First-principles data

ZnAg₂SiSeTe₃ (Cm, monoclinic) by hybrid DFT (HSE06) => ΔEf -0.31 eV atom⁻¹
AuAlSe2 (I-42d) by hybrid DFT (HSE06) => ΔEf -0.61 eV atom⁻¹